{"compound": "potassium hexabromoselenate (K₂SeBr₆)", "space_group": "Fm-3m", "system": "biaxially strained by +0.5% in the (001) plane", "method": "GLLB-SC", "CBM effective mass [mₑ]": 0.37}